Simulation summary

crystal, symmetry, theory, remark, result
Cd2(OH)SCl(0001) surface, R-3m, "HSE06, as a correction to r2SCAN+rVV10", -, ionization energy of the lowest-energy surface (HSE06) 7.38 eV; E_vac − EC (HSE06) 5.48 eV
TlErZnS3(11-20) surface, R3m, "HSE06, with the vacuum from r2SCAN+rVV10", 4f levels left out, ionization energy of the lowest-energy surface (HSE06) 5.12 eV